Simulation summary

formula; symmetry; theory; result
TaNb2Mn3; P4/mmm; r²SCAN; "shortest Nb–Mn bond length 2.64 Å; shortest Ta–Mn bond length 2.64 Å"
Ca2Cu5Si3; Ibam; r²SCAN; "mean Bader atomic volume of calcium 13.0 Å³; mean Bader atomic volume of copper 15.8 Å³; mean Bader atomic volume of silicon 18.5 Å³"
C16H12CoN2O4; Cc; r²SCAN+rVV10; "formation energy relative to the convex hull 224 meV per atom; cohesive energy 5.28 eV atom⁻¹; mass per unit volume 1.60 g/cm³"
Ag6AsCl12; R-3; r²SCAN+rVV10; "shortest Ag–Cl bond length 2.48 Å; shortest As–Cl bond length 2.48 Å"
FeRh6Ir; Fm-3m; r²SCAN; "unscreened Drude plasma frequency ħω_p 6.46 eV; lowest bare plasma energy over all polarisations 6.14 eV; lowest volume plasmon energy E_p 8.94 eV; Q_LSP (−ε′/ε″) at 633 nm 0.94; total solar absorptance of an opaque surface 19 %; light transmittance τ_v of a 10 nm layer 10 %"
Na3Fe2SnO6; C2; r²SCAN+U; cell volume per atom 11 Å^3/atom
Ni6GaB2; Immm; r²SCAN; "optical absorption per unit volume of a small spherical particle in water between 400 and 700 nm 19 μm²/μm³; optical absorption per unit volume of a small spherical particle in water between 700 and 1350 nm 4.6 μm²/μm³"
KLaTiO4; P4/nmm; r²SCAN shifted to the HSE06 gap; "zero-frequency electronic refractive index 2.00; electronic dielectric constant 4.01; 589 nm refractive index 2.05; long-wavelength refractive-index anisotropy 0.066; birefringence (λ = 589 nm) 0.065; Abbe number V_d 32"
CaPd3Sn2; Pnma; r²SCAN; "plasma frequency 3.74 eV; root-mean-square Fermi velocity 5.05 ×10⁵ m/s; ρ_0λ product 19.2 ×10⁻¹⁶ Ω m²; smallest intraband plasma frequency 2.50 eV; max. plasma freq. 5.06 eV; resistivity–mean free path product along the best axis 11.4 ×10⁻¹⁶ Ω m²"
ZrPd2Cu; Pmmn; r²SCAN; "shortest Pd–Cu bond length 2.73 Å; shortest Zr–Pd bond length 2.73 Å"
Cs3PuNb2O8; P-3m1; r²SCAN; formation energy per atom -2.8 eV atom⁻¹
Sc3HfAl8; R3m; r²SCAN; "mean atoms-in-molecules (AIM) charge on Sc 1.37 e; mean atoms-in-molecules (AIM) charge on Hf 0.84 e; mean atoms-in-molecules (AIM) charge on Al -0.62 e"
Zr3Pt4; R-3; r²SCAN; formation energy per atom -1.2 eV atom⁻¹
Rb3Np2S7; Cmmm; r²SCAN+rVV10; N(E_F) including spin-orbit coupling 0.22 per eV per atom
Tl2UBr4F2; C2/m; r²SCAN+U; effective mass of electrons 46.00 m0
Ca2NiB10; Pbam; r²SCAN; "elastic constant C11 317 GPa; elastic constant C12 131 GPa; elastic constant C13 41.3 GPa; elastic constant C22 334 GPa; elastic constant C23 37.0 GPa; elastic constant C33 424 GPa"
LiTlGeF6; P312; r²SCAN shifted to the HSE06 gap + spin-orbit coupling; "zero-frequency electronic refractive index 1.53; electronic dielectric constant 2.34; 589 nm refractive index 1.55; long-wavelength refractive-index anisotropy 0.008; birefringence (λ = 589 nm) 0.007; Abbe number V_d 43"
WRuB; Pnma; r²SCAN; "elastic constant C44 199 GPa; elastic constant C55 127 GPa; elastic constant C66 227 GPa"
C17H15BrO3; P-1; r²SCAN+rVV10; computed min. direct gap 1.88 eV
Ti2Rh6H; Fm-3m; r²SCAN; computed bandgap energy 0.0 eV
Ca3Ag4Sn4; Immm; r²SCAN; "real part of the relative permittivity at 633 nm -0.86; imaginary part of the dielectric function at 633 nm 20"
FrCuAm2S4; Cmcm; r²SCAN+rVV10; "mean atoms-in-molecules (AIM) charge on Fr 0.79 e; mean atoms-in-molecules (AIM) charge on Cu 0.52 e; mean atoms-in-molecules (AIM) charge on Am 1.68 e; mean atoms-in-molecules (AIM) charge on S -1.17 e"
C10H12CdN10O4S2; P2_1/c; r²SCAN+rVV10; "effective mass of electrons in the layer plane 34 m0; electron density-of-states effective mass 14 m0; effective density of states in the conduction band at 300 K 1.3e+21 cm⁻³; CB1–CB2 separation 0.00 eV; hole effective mass 12 m0; in-plane hole effective mass 8.1 m0"
Sc2NbZn6; P6/mmm; r²SCAN; bulk resistivity times mean free path along the axis where the product is largest 22.2 ×10⁻¹⁶ Ω m²